DFT results

At the r2SCAN meta-GGA level, EuCuP2O7 (space group P-1) shows a volume of 11.7 Å3/atom.

At the r2SCAN meta-GGA level, FeCo2 (space group P-3m1) shows a volume of 11.2 Å3/atom.

According to r2SCAN meta-GGA, NiCuIn4 (space group P4/mmm) has a volume of 20.1 Å3/atom.

According to r2SCAN meta-GGA, La4Pd5Au2 (space group P2/m) has a volume of 23.3 Å3/atom.

According to r2SCAN meta-GGA, AgScSnSe3 (space group Cmcm) has a volume of 25.1 Å3/atom.

At the r2SCAN meta-GGA level, CmMo2O7F (space group P2/c) shows a volume of 15.6 Å3/atom.

According to r2SCAN meta-GGA, CaIrPtAl2 (space group P4/nmm) has a volume of 18.4 Å3/atom.

At the r2SCAN meta-GGA level, La3AuSi3 (space group Imm2) shows a volume of 25.0 Å3/atom.